[r²SCAN+rVV10] AgVP2S6 in P2/c: largest on-site spin moment (sphere-integrated) = 1.63 μB
[DFT (r2SCAN)] Y2Cu4AlGe3 in P-4m2: average Y Bader charge = 1.72 e, average Cu Bader charge = -0.65 e, average Al Bader charge = 1.41 e, average Ge Bader charge = -0.74 e
[DFT (r2SCAN)] DyCoC2 in Amm2: zz component of the Co electric-field-gradient tensor in its principal axis system = 8.60 ×10²¹ V/m², Co-site field-gradient asymmetry parameter = 0.24, Co NQCC (absolute value) = 87.4 MHz, highest Co NQR frequency = 18.6 MHz, zz component of the C electric-field-gradient tensor in its principal axis system = -2.75 ×10²¹ V/m², C-site field-gradient asymmetry parameter = 0.94
[hybrid DFT (HSE06)] Ni3CoSe2S2 in Cmm2: calculated band gap = 0.00 eV
[DFT (r2SCAN)] TiNiRhIn in I-4m2: formation energy = -0.52 eV atom⁻¹
[DFT (r2SCAN)] Y6As3P2Se in C2/m: orbital-resolved DOS at EF for Y 4d (eV⁻¹ per Y atom) = 0.26, orbital-resolved DOS at EF for As 4s (eV⁻¹ per As atom) = 0.001, orbital-resolved DOS at EF for As 4p (eV⁻¹ per As atom) = 0.054, orbital-resolved DOS at EF for P 3p (eV⁻¹ per P atom) = 0.049, orbital-resolved DOS at EF for Se 4p (eV⁻¹ per Se atom) = 0.039
[DFT (r2SCAN)] ordered Ta0.5Nb0.5Pd2 in Pmmm: maximum ρλ over the transport axes = 18.3 ×10⁻¹⁶ Ω m²
[r²SCAN+rVV10] C14H10O6U in C2/m: stiffness coefficient c44 = 12.1 GPa, stiffness coefficient c55 = 4.9 GPa, stiffness coefficient c66 = 5.4 GPa, stiffness coefficient c15 = -1.5 GPa, stiffness coefficient c25 = 0.8 GPa, stiffness coefficient c35 = 1.9 GPa
[r²SCAN+U shifted to the HSE06 gap] Ba2CuMn(P2O7)2 in P1: RI at 589 nm (vibration direction 4° from b) = 1.66, refractive index at 589 nm for light polarized nearly perpendicular to the ab plane = 1.70, RI at 589 nm (almost normal to the bc plane) = 1.74
[r²SCAN+rVV10] ordered TlMg0.5Cd0.5Br3 in R-3: minimum Mg–Br interatomic distance = 2.65 Å, minimum Cd–Br interatomic distance = 2.75 Å, minimum Tl–Br interatomic distance = 3.28 Å
[r²SCAN+rVV10] C12H8Cl2N2O2Os in Pc: average N Bader charge = -1.32 e, average H Bader charge = 0.11 e, average Os Bader charge = 1.38 e, average C Bader charge = 0.33 e, average O Bader charge = -1.21 e, average Cl Bader charge = -0.58 e
[DFT (r2SCAN)] Y2NiPtAl4 in Amm2: orbital-resolved DOS at EF for Y 4d (eV⁻¹ per Y atom) = 0.58, orbital-resolved DOS at EF for Ni 3d (eV⁻¹ per Ni atom) = 0.25, orbital-resolved DOS at EF for Pt 5d (eV⁻¹ per Pt atom) = 0.13, orbital-resolved DOS at EF for Al 3p (eV⁻¹ per Al atom) = 0.25
[DFT (r2SCAN)] Ba2MgZn3Sn4 in P-4m2: volume-normalised absorption cross-section of a small spherical particle in water over 400–700 nm = 11 μm²/μm³, volume-normalised absorption cross-section of a small spherical particle in water over 700–1350 nm = 6.7 μm²/μm³
[DFT (r2SCAN)] Ca2MgS3 in Immm: stiffness coefficient c11 = 128 GPa, stiffness coefficient c12 = 29.4 GPa, stiffness coefficient c13 = 42.7 GPa, stiffness coefficient c22 = 133 GPa, stiffness coefficient c23 = 29.1 GPa, stiffness coefficient c33 = 128 GPa
[DFT (r2SCAN)] Li3CeBi2 in P-3m1: E_hull = 0.0 meV/atom, cohesive energy (E_coh) = 3.06 eV atom⁻¹, mass density = 6.62 g/cm3, ΔEf with SOC = -0.826 eV atom⁻¹
[DFT (r2SCAN)] Sr2IrCuAl4 in Amm2: plasma energy ħω_p = 3.65 eV, Fermi velocity vF (rms) = 5.01 ×10⁵ m/s, product of resistivity and mean free path = 20.0 ×10⁻¹⁶ Ω m², min. plasma freq. = 3.06 eV, largest principal plasma frequency = 4.43 eV, electrical resistivity times electron mean free path (ρ·λ) for transport along the best axis = 14.7 ×10⁻¹⁶ Ω m²
[DFT (r2SCAN)] Ti7S12 in P-1: minimum Ti–S interatomic distance = 2.35 Å
[DFT (r2SCAN)] RbK2ZnH5 in I4/mcm: avg. Bader vol. (Rb) = 28.5 Å^3, avg. Bader vol. (K) = 22.1 Å^3, avg. Bader vol. (Zn) = 17.4 Å^3, avg. Bader vol. (H) = 14.3 Å^3
[r²SCAN+rVV10] beryllium polonide in P6_3mc: electron effective mass m* = 0.34 m₀
[hybrid DFT (HSE06)] Na2Li2CoTeO6 in C2: calculated smallest direct gap = 3.63 eV, calculated SOC-corrected band gap = 3.60 eV
[GW (G0W0 from r²SCAN)] Cd3ZnSe4 in P-43m: calculated band gap = 1.89 eV
[DFT (r2SCAN)] AgCrZrS4 in P21/m: Cr local moment = 2.77 μB
[DFT (r2SCAN)] Nd7Pt3 in P63mc: Fermi-level density of states = 1.09 per eV per atom
[DFT (r2SCAN)] YPdF7 in P21/c: E_hull = 0.0 meV/atom, cohesive energy (E_coh) = 4.39 eV atom⁻¹, mass density = 4.42 g/cm3